At the r²SCAN level, Ru_Ge in chalcopyrite As2CdGe [I-42d] (sublattice concentration 1/8) shows a lattice parameter along the a axis of 5.969 Å, a c lattice constant of 11.27 Å, an average bond length at the dopant site (4 nearest neighbors) of 2.351 Å and a change in cell volume per atom of -0.579 %.
According to r²SCAN, Bi_Si (site 3 of 5) in 15R-CSi [R3m] (sublattice concentration 1/20) has a lattice parameter along the a axis of 3.112 Å, a c lattice constant of 38.23 Å, an average bond length at the dopant site (4 nearest neighbors) of 2.160 Å and a change in cell volume per atom of 3.472 %.
At the r²SCAN level, Au4Cu4Ge [I4/mmm] shows a lattice parameter along the a axis of 8.436 Å, a c lattice constant of 3.788 Å, a crystal density of 13.73 g/cm³, an average nearest-neighbor distance of 2.633 Å and a minimum interatomic distance of 2.513 Å.
According to r2SCAN+D3(BJ), Zn substituting for B (site 1 of 3) in AlBN2 [Imm2] (12.5% Zn) (remark: doubtful: the cells may differ in a second way, such as a distortion that only some of them made, so their differences needn't come from the stated change) has a lattice parameter along the a axis of 2.743 Å, a c lattice constant of 4.676 Å and a change in cell volume per atom of 4.993 %.
At the GGA-PBEsol level, Si substituting for Ge (next to 4 Ge and 4 Sn) in Sn3Ge2 [Cm] (8.33% Si) shows a lattice parameter along the a axis of 10.82 Å, a cell parameter along the b axis of 5.361 Å, a c lattice constant of 8.395 Å, an average bond length at the dopant site (8 nearest neighbors) of 2.908 Å and a change in cell volume per atom of -0.446 %.
According to r²SCAN, Si_Ga (next to 4 N) in AlAsGa3N3 [Cm] (16.7% Si doping) has a lattice parameter along the a axis of 11.68 Å, a cell parameter along the b axis of 3.145 Å, a c lattice constant of 6.714 Å, an average bond length at the dopant site (4 nearest neighbors) of 1.760 Å and a change in cell volume per atom of 1.809 %.
According to r²SCAN, FeCo3Ni3 [P63/m] has a lattice parameter along the a axis of 6.563 Å and a c lattice constant of 4.027 Å.
According to r²SCAN, Al_Ga in Ga3In2NiY3 [P31m] (sublattice concentration 1/9) has a lattice parameter along the a axis of 7.131 Å, a c lattice constant of 4.320 Å, an average bond length at the dopant site (6 nearest neighbors) of 2.737 Å and a change in cell volume per atom of 0.034 %.
At the r²SCAN level, CaGaScZn [F-43m] shows a lattice parameter along the a axis of 6.957 Å, a crystal density of 4.343 g/cm³, an average nearest-neighbor distance of 3.012 Å and a minimum interatomic distance of 3.012 Å.
According to r2SCAN+D3(BJ), Bi substituting for S (site 3 of 4) in Hf3PtS8 [C2/m] (1 in 24) has a lattice parameter along the a axis of 13.61 Å, a cell parameter along the b axis of 3.598 Å, a c lattice constant of 12.28 Å, an average bond length at the dopant site (3 nearest neighbors) of 2.988 Å and a change in cell volume per atom of 3.047 %.
According to r²SCAN, C substituting for N (next to 3 Hf, 1 Sc and 2 Zr) in ScHf2ZrN4 [P2/m] (1 in 16) has a lattice parameter along the a axis of 5.560 Å, a cell parameter along the b axis of 3.209 Å, a c lattice constant of 5.567 Å, an average bond length at the dopant site (6 nearest neighbors) of 2.253 Å and a change in cell volume per atom of 0.589 %.
According to r²SCAN, HgS2Te3Zn4 [R3m] has a lattice parameter along the a axis of 4.178 Å and a c lattice constant of 51.74 Å.